At the DFT (r2SCAN) level, In2Al4As3P3 (#156) shows a mean electron mass of 0.35 m_e. According to rev-vdW-DF2, 2H-WSe2 (+2.25% shear deformation between [11-20] and [1-100]) (remark: doubtful) has a mean electron mass of 0.48 m_e. At the DFT (PBEsol) level, Zn4HgSeTe4 (#1) ((001)-plane biaxial strain: +2.4%) shows a mean electron mass of 0.05 m_e. At the mBJ level, BaAl2O4 (P6322) (-1.2% biaxial strain in the (0001) plane) shows a mean electron mass of 0.52 m_e. According to r²SCAN+D3(BJ)-ATM, In2Si2S5O (#8) has a mean electron mass of 0.52 m_e. At the r²SCAN+rVV10 level, C5FeO5 (#15) (under an applied pressure of 1.5 GPa) shows a mean electron mass of 3.48 m_e. According to r²SCAN+rVV10, Pb4H8N2S2 (#15) has a mean electron mass of 0.58 m_e. At the DFT (r2SCAN) level, AgSbS2 (#62) ((010)-plane biaxial strain: -0.5%) shows a mean electron mass of 0.36 m_e. According to r²SCAN+D4, GaB3N4 (#44) (under an applied pressure of 6 GPa) has a mean electron mass of 0.43 m_e. According to WC, KLa2NbO6 (#146) has a mean electron mass of 3.14 m_e. At the DFT (PBEsol) level, NaFeF6 (#148) (remark: doubtful) shows a mean electron mass of 5.28 m_e. At the hybrid DFT (HSE06) level, YIn3AlN5 (Imm2) (on the lattice of ScIn3AlN5) shows a mean electron mass of 0.17 m_e. According to r²SCAN+D3(BJ), HgO (#154) ((10-10)-plane biaxial strain: +1.5%) has a mean electron mass of 2.00 m_e. At the hybrid DFT (HSE06) level, Zn2HgSe3 (#1) (fixed Zn2HgS3 cell) (remark: doubtful) shows a mean electron mass of 0.15 m_e. According to DFT (r2SCAN), Cs4Ag2PBi (#38) (remark: doubtful: two programs disagree under PBEsol) has a mean electron mass of 0.32 m_e. At the WC level, Ca3PbSe4 (I4/mmm) shows a mean electron mass of 0.16 m_e. At the HSE06+D3 level, orthorhombic Sb2Se3 (#62) shows a mean electron mass of 0.31 m_e. When it is measured, the electron mass is 2.2 m_e. At the hybrid DFT (HSE06) level, cubic perovskite CsCdF3 (#221) shows a mean electron mass of 0.42 m_e. According to DFT-LDA, InPS3Se (#1) has a mean electron mass of 0.33 m_e. According to DFT (PBEsol), CsCuF6 (R-3) (+1.5% biaxial strain in the (10-10) plane) (remark: doubtful) has a mean electron mass of 2.77 m_e. At the DFT-LDA level, SiI3F (Pnma) (at 4.5 GPa) shows a mean electron mass of 0.71 m_e. According to DFT-LDA, RbKTiCl6 (#82) (fixed RbKZrCl6 cell) (remark: doubtful) has a mean electron mass of 2.72 m_e. According to DFT (r2SCAN), Li3NbS2Se2 (#35) ((100)-plane biaxial strain: -0.8%) has a mean electron mass of 1.75 m_e. At the DFT (PBEsol) level, PbMg4SSe4 (#160) shows a mean electron mass of 0.30 m_e. According to v2-sregTM, NaO2Cl (C2/c) has a mean electron mass of 1.03 m_e. At the HSE06+D3 level, C4H6N4O3S2 (P-1) (at 2 GPa) shows a mean electron mass of 2.37 m_e. According to HSE06+D3(BJ), C12H8AgN5O3 (#5) (under an applied pressure of 2 GPa) has a mean electron mass of 2.05 m_e. At the r²SCAN+D3(BJ) level, HfZrPtS6 (P3m1) shows a mean electron mass of 0.64 m_e. According to GLLB-SC, HgCd3Zn4Te8 (R3m) (+3.6% shear strain between [0001] and [1-100]) has a mean electron mass of 0.07 m_e. According to EV93, Rb2Cu2STe (#38) has a mean electron mass of 0.42 m_e. According to PBEsol+D3(BJ), Cs2InI5 (#123) has a mean electron mass of 0.43 m_e. At the rVV10 level, Xe (#225) shows a mean electron mass of 0.35 m_e.